low-density a-InGaZnO4 model with ρ = 5.53 g·cm⁻³, Zn atom (bonded to 4 O; 2.49 Å from the defect) at interstitial H (charge -1; as H on metal; nearest metals Zn at 1.8 Å, In at 1.9 Å, Zn at 2.5 Å, Ga at 2.8 Å and In at 3.1 Å) by r²SCAN (remark: such values missed their lab check; a learned potential made the glass; usually not the lowest form at this charge) → ⁶⁷Zn C_Q 22.4 MHz, asymmetry parameter of the nuclear quadrupole interaction 0.17